{"compound": "Hf-Au-Al compound HfAuAl", "space_group": "No. 189", "system": "(10-10) surface plane, 17.5-Å-thick slab", "method": "r²SCAN+D3(BJ)-ATM", "work function [eV]": 3.99}
{"compound": "Ti2WMoC4 (titanium tungsten molybdenum carbide)", "space_group": "No. 160", "system": "(11-20) surface plane, 4.6-Å-thick slab", "method": "hybrid DFT (HSE06)", "work function [eV]": 4.40}